compound, symmetry, system, method, isotropic ¹³C hyperfine coupling a [MHz], axial ¹³C hyperfine coupling b (A∥ = a + 2b) [MHz], net spin on the atom (in its Voronoi cell) [electrons]
4H-SiC, P63mc, "B on C's site next to B on Si's site, 4H polytype, charge -1, spin 1/2, on the hexagonal site of Si and the quasi-cubic site of C, about Cs symmetry, nucleus: C with 1 B at 1.70 Å and 3 Si at 1.89 to 1.91 Å, 2.94 Å from the atom with the most spin", DD-PBE0 on HSE06 geometries, 9.81, 4.53, 0.041